Computed values

formula  space group  method  cell volume per atom [Å3/atom]
MoRu  Pmmn, no. 59  GGA-PBEsol  14